Computed values

crystal  symmetry  method  result
tetragonal Ba2GeIn3Pt4  P-4m2  DFT (r2SCAN)  free-carrier plasma energy without interband screening 3.85 eV; smallest principal Drude plasma energy ħω_p 2.38 eV; lowest-energy plasmon 10.75 eV; plasmonic quality factor −ε_1/ε_2 at 633 nm 0.68; solar absorptivity of the opaque material 37 %; luminous transmittance T_lum for a 10 nm thin film 37 %
tetragonal NiPtSi2Sr  I-4m2  DFT (r2SCAN)  R at λ = 450 nm 38 %; R at λ = 550 nm 37 %; R at λ = 633 nm 46 %; R at λ = 650 nm 50 %